With r2SCAN+D3(BJ)+SOC, we obtain for a 2D sheet of InBiS (space group #12) (2-layer) an electron effective mass of 0.19 m₀. With r2SCAN, we obtain for Cl substituting for O (site 1 of 3) in Rb2MoO4 (space group C2/m) (1 in 16) a total spin moment per cell of 1 μB. With TASK, we obtain for Br substituting for S (site 1 of 3) in BaCaGeS4 (space group P21/m) (1 in 16) a total spin moment per cell of 1 μB and a largest single-site spin moment (m_max) of 0.328 μB. Calculations on a neutral Ru-on-Ti antisite in TiRuGe (space group Pnma) (24-atom cell) with r2SCAN yield a DOS within ~0.4 eV of EF of 0.515 states/eV per atom. Calculations on ZrTaCoNi3 (space group #160) with LDA (remark: doubtful: the average over energy may be far from the value at the Fermi level itself, and can even change the other way) yield a DOS within ~0.4 eV of EF of 1.143 states/eV per atom. Calculations on Sc2InAlN4 (space group #123) with r2SCAN yield a lattice constant a of 3.155 angstrom and a unit-cell parameter c of 8.903 angstrom. With PBEsol, we obtain for Sn2Si6C7Ge (space group #8) a DOS within ~0.4 eV of EF of 0.088 states/eV per atom. With HSE06, we obtain for the (010) ScHf5C6 surface (space group #12) (14.7 Å thick film) a calculated band gap of 0.00 eV. With TM, we obtain for Ag on the Au site (site 1 of 4) in Au4In3Sn3 (space group #156) (1-in-12 replacement) a DOS within ~0.4 eV of EF of 0.371 states/eV per atom. With HISS, we obtain for the (11-20) CrTi2MoN4 surface (space group #156) (5.6 Å thick film) a net spin moment of 0.25 μB/atom. With PET-MAD-S 1.6+D3(BJ) (machine-learned potential), we obtain for the (101) NaAlPo2 surface (space group #140) (10.7 Å thick film) a surface energy σ of 0.50 J/m2. With BEEF-vdW, we obtain for the (010) surface of LiAg3Ru2O6 (space group C2/m) (8.9 Å film) an electron work function of 5.16 eV. Calculations on ZrTl2Ga (space group Fmmm) with PET-MAD-S 1.6 (machine-learned potential) yield a B0 of 72 GPa. With HSE06, we obtain for CsFeF4 (space group #57) (remark: not the ground state) a calculated largest spacing between adjacent energy levels near the Fermi level of 3.794 eV, a calculated energy gap between occupied and unoccupied states of 3.794 eV and a largest single-site spin moment (m_max) of 4.245 μB. Calculations on the (110) TiNb2Mo surface (space group #216) (6.8 Å thick film) with PET-OMat-S (machine-learned potential) yield a surface energy σ of 1.95 J/m2. Calculations on Zn5STe4 (space group #8) with r2SCAN yield a lattice constant a of 7.290 angstrom, a cell length b of 21.16 angstrom and a unit-cell parameter c of 4.226 angstrom. Calculations on Na2CdSiS4 (space group #121) with PET-OMAD-S (machine-learned potential) yield a Voigt–Reuss–Hill shear modulus of 15.44 GPa, a Young's modulus (Voigt–Reuss–Hill average) of 39.92 GPa, an elastic tensor component C11 of 46.95 GPa, an elastic tensor component C12 of 21.53 GPa, an elastic tensor component C13 of 13.19 GPa and an elastic tensor component C33 of 113.3 GPa. Calculations on MnPdNi4 (space group #99) with PBEsol yield a DOS within ~0.4 eV of EF of 1.371 states/eV per atom, a spin polarization ratio near the Fermi energy of -40.30 %, a Voigt–Reuss–Hill shear modulus of 72.28 GPa, a Young's modulus (Voigt–Reuss–Hill average) of 191.1 GPa, an elastic tensor component C11 of 267.4 GPa and an elastic tensor component C12 of 80.74 GPa. Calculations on a neutral native P interstitial in In5GaP6 (space group #21) (24-atom supercell, elemental reference states) with MACE-MPA-0+D3(BJ) (machine-learned potential) yield an energy of formation of 2.46 eV. With PBEsol, we obtain for the (100) surface of NiFe (space group P4/nmm) (6.1 Å film) a net spin moment of 1.70 μB/atom. With PBEsol, we obtain for RbKCl2 (space group Fm-3m) a mean atomic volume of 27.6 Å^3/atom. With HSEsol, we obtain for the (0001) WMoRu6 surface (space group #164) (8.6 Å thick film) a calculated band gap of 0.00 eV. Calculations on Sn4GeSSe9 (space group #8) with r2SCAN+D3(BJ)+SOC (remark: doubtful) yield an electron effective mass of 0.44 m₀. With r2SCAN, we obtain for a neutral native Zr interstitial in Zr2Br5Cl (space group #38) (32-atom supercell, elemental reference states) (remark: doubtful: it includes the strain energy of another functional's geometry) an energy of formation of 2.05 eV. Calculations on Ta2NbAg6 (space group #166) with vdW-DF-C09 (remark: doubtful: it includes the strain energy of another functional's geometry) yield a mixing energy relative to NbAg2 and TaAg2 in the P6/mmm structure of -0.397 meV/atom. Calculations on As on the P site in Zn2SnSiP4 (space group #82) (1-in-16 replacement) with r2SCAN+SOC (remark: doubtful: it includes the strain energy of another functional's geometry) yield a ΔE_sub of 0.17 eV. With r2SCAN+SOC, we obtain for the (100) surface of Ag3Cu (space group P4/nmm) (7.1 Å film) a DOS within ~0.2 eV of EF of 0.279 states/eV per atom. With r2SCAN, we obtain for the (110) TiPt2Al surface (space group #123) (4.0 Å thick film) an electron work function of 4.56 eV. With BEEF-vdW, we obtain for a neutral V vacancy in PbBiVO5 (space group P-1) (32-atom cell) a total spin moment per cell of 1 μB and a largest single-site spin moment (m_max) of 0.330 μB. With HISS, we obtain for the (100) Fe4Ni5 surface (space group #139) (7.5 Å thick film) a net spin moment of 1.88 μB/atom. With r2SCAN, we obtain for Zr on the Ti site in Ti2NbZn3 (space group #123) (1-in-8 replacement) a ΔE_sub of 0.04 eV. With LDA, we obtain for Sn on the Ge site (5-fold site) in URh2Ge2 (space group #67) (1-in-12 replacement) (remark: not the ground state) a DOS within ~0.4 eV of EF of 1.772 states/eV per atom, a spin polarization ratio near the Fermi energy of 61.29 %, a total spin moment per cell of 10.77 μB and a largest single-site spin moment (m_max) of 1.867 μB.